First-principles data

According to HSEsol, the (1 1 0) facet of tetragonal MgLa$_2$ (space group P4/mmm) (10.6-Å-thick slab) has a mean density of states in a window of roughly ±0.2 eV centred on E$_F$ of 1.040 states/eV per atom.
According to optB88-vdW, the (0 0 1) facet of tetragonal Ti$_2$As (space group I4/mmm) (7.0-Å-thick slab) has a mean density of states in a window of roughly ±0.2 eV centred on E$_F$ of 1.280 states/eV per atom.
According to HISS, the (110) surface of Nb8Au (space group I4/mmm) (20.5 Å film) has a mean density of states in a window of roughly ±0.2 eV centred on E$_F$ of 0.762 states/eV per atom.
At the r2SCAN level, the (0 1 0) facet of monoclinic Sc$_3$Hf$_2$NbN$_6$ (space group C2/m) (14.1-Å-thick slab) shows a mean density of states in a window of roughly ±0.2 eV centred on E$_F$ of 0.425 states/eV per atom.